Computed values

Formula & Symmetry & Method & Remark & ΔE$_{mix}$ vs. P-6m2 WN and P-6m2 WP [meV/atom] \\
\hline
W$_{3}$PN$_{2}$ & R32 & vdW-DF3-opt2 & doubtful: it includes the strain energy of another functional's geometry & 255.5 \\